Crystal	Symmetry	System	Functional	Remark	Result
BiSbAs$_{2}$	#160	uniaxial strain ε = -0.5% along [1-100]	r2SCAN+D3(BJ)	-	lowest ω$_{opt}$(Γ) (< 0 if imaginary) 45.62 cm^-1
Zr-Ru-Cu-Zn compound ZrRuCuZn	#47	-	SevenNet-l3i5 (machine-learned potential)	doubtful: it relaxed to a cell whose proportions differ from the given one's by over 8%	lowest ω$_{opt}$(Γ) (< 0 if imaginary) 81.89 cm^-1
rhodium nickel phosphide RhNiP	#216	-	PBEsol	-	lowest ω$_{opt}$(Γ) (< 0 if imaginary) 244.0 cm^-1; dimensionless electron–phonon coupling λ$_{el}$-ph 0.252; electron mean free path at 300 K 12.57 nm
Cu-Sn compound Cu$_{3}$Sn	#194	(11-20) plane strained biaxially by +3%	BEEF-vdW	-	lowest ω$_{opt}$(Γ) (< 0 if imaginary) 75.22 cm^-1
beryllium mercury selenide BeHg$_{4}$Se$_{5}$	#82	(001) plane strained biaxially by +2%	r2SCAN	-	lowest ω$_{opt}$(Γ) (< 0 if imaginary) 22.10 cm^-1
MgCd$_{3}$Se$_{2}$Te$_{2}$	#156	-	PET-OMat-S (machine-learned potential)	-	lowest ω$_{opt}$(Γ) (< 0 if imaginary) 26.75 cm^-1; Tr(κ$_{L}$)/3 at 300 K 4.054 W/m-K; lattice thermal conductivity perpendicular to the c axis at 300 K 4.168 W/m-K; lattice thermal conductivity κ$_{L}$ along c at 300 K 3.824 W/m-K; orientation-averaged phonon thermal conductivity at 300 K for isotopically pure material 4.120 W/m-K
LiAlS2	P3m1	-	PET-OMat-S+D3(BJ) (machine-learned potential)	-	lowest ω$_{opt}$(Γ) (< 0 if imaginary) 150.5 cm^-1
GaIn$_{3}$Se$_{3}$S	#160	at a pressure of 2 GPa	rVV10	-	lowest ω$_{opt}$(Γ) (< 0 if imaginary) 25.15 cm^-1
HgZnGe$_{2}$Bi$_{4}$	#82	-	SevenNet-l3i5 (machine-learned potential)	-	lowest ω$_{opt}$(Γ) (< 0 if imaginary) 10.73 cm^-1
L12 Pt3Ag	Pm-3m	+1.6% uniaxial strain along [001]	HSE06	-	lowest ω$_{opt}$(Γ) (< 0 if imaginary) 121.1 cm^-1
indium gold arsenide InAuAs$_{2}$	#10	-	PBEsol	-	lowest ω$_{opt}$(Γ) (< 0 if imaginary) 67.25 cm^-1; dimensionless electron–phonon coupling λ$_{el}$-ph 0.706; electron mean free path at 300 K 6.223 nm
lanthanum silicide LaSi$_{3}$	#59	-	HSE06	-	lowest ω$_{opt}$(Γ) (< 0 if imaginary) 72.31 cm^-1
Zr2Ir3Al2	R-3m	on the lattice of Zr2Ir3In2	PBEsol	-	lowest ω$_{opt}$(Γ) (< 0 if imaginary) 71.61 cm^-1
nickel tin oxide NiSnO$_{3}$	#148	-	B3LYP	-	lowest ω$_{opt}$(Γ) (< 0 if imaginary) 143.1 cm^-1
cobalt aluminum indium germanide Co$_{4}$AlIn$_{2}$Ge	#47	(001) plane strained biaxially by +4.5%, remaining dimensions unchanged	CHGNet 0.3.0 (machine-learned potential)	-	lowest ω$_{opt}$(Γ) (< 0 if imaginary) -121.0 cm^-1
delafossite CuYO$_{2}$	#166	uniaxial strain ε = +2% along [11-20]	r2SCAN+D3(BJ)	-	lowest ω$_{opt}$(Γ) (< 0 if imaginary) 125.5 cm^-1; average high-frequency dielectric constant 4.639; mean long-wavelength refractive index 2.154